DFT results

Crystal	Symmetry	System	Method	Remark	log₁₀ of the oxygen self-diffusion coefficient (or its upper limit) from molecular dynamics with a universal machine-learning potential at 1200 K with 2% of O sites vacant [cm²/s]	log₁₀ O-ion conductivity (or upper bound) at 1200 K with 2% O vacancies from MD with a universal interatomic potential [S/cm]
aluminum orthoborate	C2/c, monoclinic	element: O, temperature: 1200, vacancies: 2	PET-MAD, by classical dynamics	an upper limit	-8.20	-2.54